Crystal	Symmetry	Method	Calculated onset above band gap [eV]	Onset of direct absorption at 10 per μm [eV]	Direct absorption at 589 nm [per μm]	Efficiency of an ideal solar cell 0.5 μm thick by direct absorption [%]
Cs2USe2Br2	I4/mmm	r2SCAN+rVV10 shifted to the HSE06 gap	0.12	3.69	1.7	19.5
Sr2Ca2BiSbO	I4mm	r2SCAN+rVV10 shifted to the HSE06 gap	0.13	2.39	5.6	28.3